DFT results

Compound, Space group, Theory, Result
Ag2CuSbTe4, I-42m, PBEsol, ΔE_f 0.02 eV atom⁻¹
Rh7Cd, Fm-3m, r²SCAN, cell volume per atom 14.3 Å^3/atom